Computed values

gaseous TeMeBr, name: bromo(methyl)tellurium by G0W0@ωB97X-D3(BJ)//ωB97X-D3(BJ) (remark: not checked against measurements) -> binding energy of occupied level 8 counted down from the HOMO, degenerate levels counted once 23.2 eV, binding energy of occupied level 9 counted down from the HOMO, degenerate levels counted once 24.3 eV
SiC in P6₃mc, B_i at the 30° C-core Shockley partial in the basal plane, 4H polytype, Burgers vector 1/3⟨1-100⟩, line along ⟨11-20⟩, glide plane (0001), core structure: glide set, with its core atoms paired along the line, one defect per 12.3 Å of line by HSE06 on r2SCAN geometries (remark: the same calculation in r2SCAN missed its lab check in Si) -> defect–dislocation interaction energy, attraction counted as positive, Fermi energy 0.46 eV above the valence band edge 3.55 eV, defect–dislocation interaction energy, attraction counted as positive, Fermi energy 2.39 eV above the valence band edge 5.72 eV
Mo(PF3)5 adsorbed on Mo(110) precovered with 3.4 I per nm², 1.75 nm² cell by RPBE//rev-vdW-DF2 (remark: the same calculation in rev-vdW-DF2 missed its lab check on clean surfaces; an adsorbed state may be short-lived) -> formation energy relative to Mo(s), HF(g), PH₃(g) and H₂(g) -4.53 eV
wurtzite AlN with Mg on 8.33% of the cation sites and Ti on 8.33% of the cation sites, (0001) film at +3% biaxial strain, one quasi-random Al40Mg4Ti4N48 cell, uniform polarization reversal through the layered hexagonal structure by r2SCAN+rVV10 (remark: not checked against measurements) -> energy barrier to polarisation reversal, ΔE_b 121.9 meV per formula unit, E_reversed − E_initial (dopants fixed in place) 5.1 meV per formula unit, c-axis spontaneous polarization, half the polarization change on switching 112.7 μC/cm²
hydroxylated α-cristobalite SiO₂(101) (single silanols, 4.9 OH/nm²), band of the torsion of OH bonded to Si (one mode per cell) at the reacting site after the step O-SiMe3* + Sn(NMe2)4 → O-Sn(NMe2)3* + SiMe3(NMe2) (earlier: SiMe3(NMe2) binds at O-H and loses NMe2 as HNMe2), A_cell = 1.6 nm² by PBEsol (remark: not checked against measurements; the product may have lower forms) -> out-of-plane IR intensity per cell 53 km/mol
aqueous-phase acid hydrolysis by H₃O⁺ of the Si–O linkage in aluminum silicate modeled as the cluster SiF₃-OAl(OH)₂(H₂O), extra explicit waters: 3, etchant: 1 M, mechanism: associative by B3LYP-D4/C-PCM (remark: this method missed its lab check; the metal has fewer neighbors than in many solids, so may react far more easily than its film; the metal may hold too few waters; forms with a further bridge, which can be much lower, were left out) -> increase in Gibbs energy at 25 °C across the pair of points setting the barrier in ωB97M-V 49.3 kJ mol⁻¹
amorphous Ta3N5, reaction Ta-N + NH3 → Ta-NH2 + H-N of one molecule with one Ta-N bond, at one 2.04 Å bond picked as typical, with the attacked Ta bonded to 6 N, and the leaving N to 4 Ta at angles of 99°, 112° and 127° to the bond by PBE0-D3(BJ) on r2SCAN+rVV10 geometries (remark: a learned potential made the glass) -> theoretical Γ-point band gap of the cell before the molecule is introduced 2.97 eV, theoretical Γ-point electronic gap of the cell in the initial state (molecule in place, not yet reacted) 2.92 eV
Ir in Fm3̄m, unsupported (111) film with a thickness of 5.12 nm, made, conduction along [12̄1] at 300 K, 23 atomic planes thick by PBEsol + non-self-consistent spin-orbit coupling on rescaled r2SCAN geometries (remark: not checked against measurements) -> width-normalized ballistic conductance 106 G₀/nm, ballistic Landauer conductance per cross-sectional area G/A 1.61 ×10¹⁵ S/m², ballistic conductance per area normalized to the bulk value 0.837, conductivity normalised by its bulk value at the same constant τ 0.733
rutile TiO₂ with 4 P_Ti + 1 V_Ti per 16 f.u., lowest-energy ordering found, stress-free lattice, symmetry P1, ideal rutile axes chosen so that a ≤ b, single domain, mechanically clamped response at 0 K by PBEsol (remark: the same calculation in r2SCAN+rVV10 missed its lab check; the rutile cell can't hold a distortion that may lower it; the cell is polar, so this may be a frozen ferroelectric's response; undoped rutile TiO2 comes out much too soft) -> dielectric constant along a between fields of ±1 MV/cm 36.5, induced polarization P_ind (1 MV/cm, E ∥ a, stiffer sense) 2.84 μC/cm², a-axis stored energy density U at 1 MV/cm for the stiffer polarity 1.39 J/cm³, P(1 MV/cm) − P(0) along a in the softer sense 3.45 μC/cm², W_st (1 MV/cm, E ∥ a, softer sense) 1.81 J/cm³
Ge, N–vacancy pair (N_Ge–V_Ge), at the measured lattice, charge -2, spin 1/2, about Cs symmetry, nucleus: Ge with 3 Ge at 2.48 to 2.53 Å, with the most spin, mean of 2 alike by HSE06 (remark: probably depends on the cell's size; sensitive to the k-mesh) -> Voronoi atomic spin population ρ 0.173 electrons, net s-electron spin within the atom's projector augmented-wave sphere 0.052 electrons, PAW-sphere p spin population of the atom 0.063 electrons
bare wurtzite ZnO(10-10), etch step *OH + *OH → *O + H2O(g) (H2O forming from OH and a neighbouring OH; once the site has reacted with 2 HF), 1.34 nm² cell by RPBE//r2SCAN+rVV10 (remark: not checked against measurements; a better way to the gas may need less; a higher saddle may lie on the way; includes a rearrangement after desorption; the initial surface may have a lower form) -> effective barrier (largest energy rise from an earlier to a later state along the pathway, including desorption) 1.79 eV
Al(CH₃) on Al-terminated NiAl(100) by rev-vdW-DF2 (remark: this method missed its lab check) -> formation energy w.r.t. Al(s) + CH₄(g) + H₂(g) -0.55 eV
OH-covered monoclinic HfO₂(1̄11) (2.3 terminal OH nm⁻², 2.3 bridging OH nm⁻²), band of the bend of OH bonded to two Hf (the higher in wavenumber of 2 such; 2 modes per cell) at the reacting site after the step O-H* + MoOCl4 → O-MoOCl3* + HCl, A_cell = 1.3 nm² by r2SCAN+rVV10 (remark: not checked against measurements; other bonds also changed, which the equation doesn't show; the product may have lower forms) -> out-of-plane IR intensity per cell 9.9 km/mol
Al₂SiO₅ (amorphous), one Kr atom, most favorable site in one cell, center to nearest glass atom 2.91 Å before insertion, shortest contact after insertion 3.01 Å for Kr–O by r2SCAN on r2SCAN+rVV10 geometries (remark: not checked against measurements; a learned potential made the glass) -> ΔE_sol (free gas → dissolved state, negative if exothermic) 0.10 eV
Zn_3/1T-PtSe₂ (monolayer), most stable cluster geometry obtained, surface reaction not included by rev-vdW-DF2 (remark: the same calculation in r2SCAN+rVV10 missed its lab check) -> E_b/n relative to isolated adatoms (positive = attractive) 0.12 eV, adatom detachment energy (one atom, final state an isolated adatom) 0.21 eV, per-atom energy with the bulk metal as zero 0.79 eV, binding energy per atom relative to free atoms (positive = bound) 0.31 eV
Si, Au-Mn pair (Au_Si–Mnᵢ), charge -1, spin 5/2, about C3v symmetry, nucleus: Si with 3 Si at 2.32 Å and 1 Au at 2.33 Å, 4.84 Å from the atom with the most spin by HSE06 (remark: sensitive to the k-mesh; the isotropic part lacks core polarization) -> ²⁹Si A-tensor principal component of least magnitude 4.04 MHz, ²⁹Si hyperfine parameter A_2 (principal values ordered by magnitude) 4.04 MHz, ²⁹Si HF tensor principal value A_ii (largest in magnitude) 4.42 MHz